V_Si near the interface of Hf<sub>0.5</sub>Zr<sub>0.5</sub>O<sub>2</sub> over SiO<sub>2</sub> on Si(001), Si side of interface 1 (upper Si(001) face adjoining SiO<sub>2</sub>), depth 1.7 Å, site with 4 Si neighbors by HSE06 (remark: one site in one model; one charge is only metastable; a nearby site is lower; a lower state of another sort isn't counted; includes a wider rearrangement of the stack; not converged with the cell's size; this method missed its lab check; includes rebonding) => ΔQ = (Σ m<sub>i</sub> ΔR_i²)^½ between charge states 0 and -2 11.8 amu^½ Å
quartz (SiO<sub>2</sub>) [No. 154], defect pair of an oxygen monovacancy and germanium incorporated on the silicon sublattice, total magnetic moment 0 μB for q = 0 and 1 μB for q = -1 by HISS (remark: the same atoms are lower as another defect) => ΔQ in the one-dimensional configuration coordinate diagram (0/-1) 6.01 amu^½ Å, largest atom displacement on changing charge state, 0/-1 0.50 Å
alpha-Al<sub>2</sub>O<sub>3</sub> [No. 167], nitrogen incorporated on the oxygen sublattice, total magnetic moment 1 μB for q = 0 and 0 μB for q = -1 by r2SCAN => ΔQ in the one-dimensional configuration coordinate diagram (0/-1) 1.42 amu^½ Å, largest atom displacement on changing charge state, 0/-1 0.12 Å
Ga1 In1 O4 Zn1 [No. 10], defect pair of a gallium monovacancy and aluminum incorporated on the gallium sublattice, cation-ordered structure, total magnetic moment 1 μB for q = -2 and 0 μB for q = -3, metastable configuration at q = -3 by HSE06 => ΔQ in the one-dimensional configuration coordinate diagram (-2/-3) 4.54 amu^½ Å, largest atom displacement on changing charge state, -2/-3 0.34 Å
4H-SiC, ruthenium at an interstitial site, M<sub>tot</sub> = 1 μ_B at q = +1, M<sub>tot</sub> = 0 μ_B at q = 0, metastable state at q = +1 by DD-r2SCAN (remark: one charge is never the lowest (negative U)) => ΔQ in the one-dimensional configuration coordinate diagram (+1/0) 1.12 amu^½ Å, largest atom displacement on changing charge state, +1/0 0.08 Å
V_Si near the HfO<sub>2</sub>/Si(001) interface, 0.3 Å into the Si from interface 2, the lower (001) face of Si against HfO2, at a site bonded to 2 O + 2 Si by HSE06 (remark: one site in one model; one charge is only metastable; includes a wider rearrangement of the stack; not converged with the cell's size; this method missed its lab check; includes rebonding) => ΔQ = (Σ m<sub>i</sub> ΔR_i²)^½ between charge states 0 and -2 21.2 amu^½ Å
wurtzite GaN, defect pair of a nitrogen monovacancy and magnesium incorporated on the gallium sublattice, total magnetic moment 0 μB for q = +2 and 1 μB for q = +1 by HISS (remark: one charge is never the lowest (negative U)) => ΔQ in the one-dimensional configuration coordinate diagram (+2/+1) 3.68 amu^½ Å, largest atom displacement on changing charge state, +2/+1 0.23 Å
O vacancy close to the Si(111)/SiO<sub>2</sub> interface, distance to interface 1 = 0.6 Å, in a-SiO<sub>2</sub>, Si coordination number 2 by HSE06 (remark: one site in one model; one charge is only metastable; this method missed its lab check; includes rebonding) => ΔQ = (Σ m<sub>i</sub> ΔR_i²)^½ between charge states +2 and 0 11.8 amu^½ Å
extra oxygen atom in an interstitial position near the SiO<sub>2</sub>/SiC(11-20) boundary (4H polytype), located 3.5 Å inside the amorphous SiO<sub>2</sub> layer from interface 1, coordinated by 1 O + 1 Si at charge +1 and by 2 Si at charge -2 by HSE06 (remark: one site in one model; a metastable level; the defect moves or rebonds away from this site; not converged with the cell's size; its depth differs with its charge; this method missed its lab check; includes rebonding) => ΔQ = (Σ m<sub>i</sub> ΔR_i²)^½ between charge states -1 and -2 9.7 amu^½ Å
zinc-blende InP [No. 216], rhenium incorporated on the indium sublattice, total magnetic moment 1 μB for q = +1 and 0 μB for q = 0 by DD-r2SCAN => ΔQ in the one-dimensional configuration coordinate diagram (+1/0) 1.34 amu^½ Å, largest atom displacement on changing charge state, +1/0 0.04 Å
rutile GeO<sub>2</sub>, iron incorporated on the germanium sublattice, M<sub>tot</sub> = 4 μ_B at q = 0, M<sub>tot</sub> = 5 μ_B at q = -1, metastable state at q = 0 by HSE06 => ΔQ in the one-dimensional configuration coordinate diagram (0/-1) 1.24 amu^½ Å, largest atom displacement on changing charge state, 0/-1 0.10 Å
cubic BAs [No. 216], manganese incorporated on the boron sublattice, total magnetic moment 3 μB for q = +1 and 4 μB for q = 0 by DD-r2SCAN (remark: may be a broken-symmetry spin state) => ΔQ in the one-dimensional configuration coordinate diagram (+1/0) 1.21 amu^½ Å, largest atom displacement on changing charge state, +1/0 0.05 Å